Simulation summary

[r²SCAN] rhombohedral BeCd3S2Se2 (space group R3m), ε_biax = +1% in the (10-10) plane: unit-cell edge length c = 40.90 angstrom, volumetric mass density = 4.848 g/cm^3, average nearest-neighbor distance ⟨dNN⟩ = 2.421 angstrom, min. Cd–1NN distance = 2.527 angstrom, longest Cd–X distance (X = first-shell neighbor) = 2.641 angstrom, strain perpendicular to the (10-10) plane = -1.103 %
[PBE0] tetragonal GeN2Zn (space group I-42d), ε_biax = +1% in the (001) plane: calculated minimum direct energy gap = 3.587 eV; vs experiment: unstrained GeN2Zn (Pna21): band gap 3.3 eV (approximate value)
[WC] trigonal Al4GaInP6 (space group P3m1): calculated band gap = 1.03 eV
[LDA] tetragonal PdSi (space group P4/nmm): DOS within ~0.2 eV of EF = 0.234 states/eV per atom, avg. Fermi velocity vF = 7.117 10⁵ m/s
[GAM] Cs5AgO2Te (space group P4/mmm): formation energy per atom = -0.81 eV atom⁻¹
[SevenNet-0 (machine-learned potential)] monoclinic Ni3PdV8 (space group C2/m): Debye characteristic temperature from elastic data = 295.7 K
[WC] tetragonal InMoZn2 (space group P4/mmm) (remark: doubtful): avg. Fermi velocity vF = 5.771 10⁵ m/s
[PBEsol] In2AlNP2 (space group I-4m2): formation energy per atom = -0.17 eV atom⁻¹
[r²SCAN] monoclinic ordered Pb2Si0.5Ge2.5 (space group Cm): DOS within ~0.2 eV of EF = 0.103 states/eV per atom
[r²SCAN] tetragonal Hf4PdRh (space group P4/mmm): electrical resistivity at 300 K = 28.4 uOhm cm
[PBEsol] triclinic ordered BaAs2.25P0.75 (space group P1): harmonic mean of the directional hole effective masses = 0.814 m_e, GH = 19.34 GPa, VRH-averaged elastic modulus E = 49.57 GPa, highest phonon frequency at q = 0 for the cell used in the calculation = 433.7 cm-1, E_mix (ref. BaP3 and BaAs3, both P21/c) = 1.927 meV atom⁻¹, ν (Hill average) = 0.281
[HSE06] tetragonal Rh2TaZn (space group I4/mmm) (remark: without LO-TO splitting): highest phonon wavenumber at q = 0 (without LO–TO splitting) = 222 cm-1